L10 CoPd by SevenNet-0 (machine-learned potential) => energy of mixing from Pd and Co in the Fm-3m structure 76.16 meV/atom